Simulation summary

HSE06+D3 run on chalcopyrite CuGaS2 (#122) (remark: the highest of several in any direction) finished: LO phonon frequency at Γ = 415 cm^-1
r²SCAN run on pyrope (Mg3Al2Si3O12) (remark: the highest of several) finished: LO phonon frequency at Γ = 1058 cm^-1
HSE run on wolframite-type MnWO4 (remark: the highest of several in any direction) finished: LO phonon frequency at Γ = 912 cm^-1
HSE06+D3 run on wurtzite BeO (remark: the highest of several in any direction) finished: LO phonon frequency at Γ = 1142 cm^-1 [measured: zone-centre LO phonon 1085 cm⁻¹ (wurtzite, single crystal, A1)]
revPBE run on perovskite KMgF3 (remark: the highest of several) finished: LO phonon frequency at Γ = 488 cm^-1
r2SCAN0 run on zero-dimensional perovskite Cs4PbBr6 (R-3c) (remark: the highest of several in any direction) finished: LO phonon frequency at Γ = 128 cm^-1
r2SCANh run on corundum-type Mg4Ta2O9 (remark: the highest of several in any direction) finished: LO phonon frequency at Γ = 821 cm^-1
r2SCAN0 run on chalcopyrite AgGaS2 (#122) (remark: the highest of several in any direction) finished: LO phonon frequency at Γ = 408 cm^-1
DFT-LDA run on portlandite Ca(OH)2 (remark: the highest of several in any direction) finished: LO phonon frequency at Γ = 3651 cm^-1
revPBE run on ilmenite-type CoTiO3 (remark: the highest of several in any direction) finished: LO phonon frequency at Γ = 663 cm^-1
DFT-LDA run on delafossite CuGaO2 (remark: the highest of several in any direction) finished: LO phonon frequency at Γ = 763 cm^-1
HSE run on Ba2CuTeO6 (#12) (remark: the highest of several in any direction) finished: LO phonon frequency at Γ = 747 cm^-1
r2SCAN+D4 run on wurtzite CdSe (P63mc) (remark: the highest of several in any direction) finished: LO phonon frequency at Γ = 206 cm^-1 [measured: zone-centre LO phonon 210 cm⁻¹]
r2SCAN+rVV10 run on BaMnO3 (#186) (remark: the highest of several in any direction; with HSE06's ε∞) finished: LO phonon frequency at Γ = 701 cm^-1
BLYP run on AlN (remark: the highest of several in any direction) finished: LO phonon frequency at Γ = 878 cm^-1 [measured: zone-centre LO phonon 894 cm⁻¹ (wurtzite, A1)]
revPBE run on Rb2ZrF6 (#164) (remark: the highest of several in any direction) finished: LO phonon frequency at Γ = 535 cm^-1
RPBE run on tetragonal ErPO4 (remark: the highest of several in any direction) finished: LO phonon frequency at Γ = 1121 cm^-1
GGA-PBE run on m-GaTe (remark: the highest of several in any direction) finished: LO phonon frequency at Γ = 261 cm^-1
revPBE+D3 run on KNb3O8 (#63) (remark: the highest of several in any direction) finished: LO phonon frequency at Γ = 980 cm^-1
HSEsol run on sulvanite Cu3VS4 (remark: the highest of several) finished: LO phonon frequency at Γ = 484 cm^-1
DFT-LDA run on delafossite CuInO2 (#166) (remark: the highest of several in any direction) finished: LO phonon frequency at Γ = 727 cm^-1
HSEsol run on wolframite-type NiWO4 (remark: the highest of several in any direction) finished: LO phonon frequency at Γ = 932 cm^-1
HSEsol run on YAG (Y3Al5O12) (Ia-3d) (remark: the highest of several) finished: LO phonon frequency at Γ = 874 cm^-1
r2SCAN+D3 run on orthorhombic Sb2Se3 (Pnma) (remark: the highest of several in any direction) finished: LO phonon frequency at Γ = 232 cm^-1
vdW-DF3-opt2 run on rock-salt YbS (#225) (remark: the same as its TO mode, since it is a metal in this method) finished: LO phonon frequency at Γ = 233 cm^-1 [measured: zone-centre LO phonon 272 cm⁻¹ (IR)]